First-principles data

* low-density amorphous InGaZnO$_{4}$ (5.24 g/cm³), O atom (bonded to 2 In, 1 Ga and 1 Zn; 3.90 Å from the defect) at an O vacancy holding one H (charge -1; as H on metal; the missing O was bonded to 1 In, 1 Ga and 1 Zn; nearest metals Zn at 1.5 Å, Ga at 1.9 Å, In at 2.2 Å, Zn at 2.7 Å and In at 3.1 Å): r²SCAN (remark: not checked against measurements; a learned potential made the glass; metals trap two of the electrons, and in HSE06 such forms are almost never as stable as charge +1; without the cell's charged background, about 0.2 eV higher per unit of positive charge; with the core hole its sign may differ) O 1s binding energy shift in the initial-state approximation, relative to the O mean in the pristine film 0.12 eV, initial-state O 1s core-level binding energy shift relative to the same atom in the defect-free structure -0.21 eV